tetragonal Ni<sub>3</sub>AgAl<sub>4</sub> (P4/mmm, no. 123), (110)-oriented surface, film thickness 8.1 Å by HSE06 (remark: doubtful) => density of states within about 0.2 eV of the Fermi level 0.387 states/eV per atom
rhombohedral Zn<sub>4</sub>Al (R-3m, no. 166), (10-11)-oriented surface, film thickness 9.6 Å by LDA (remark: doubtful) => density of states within about 0.2 eV of the Fermi level 0.298 states/eV per atom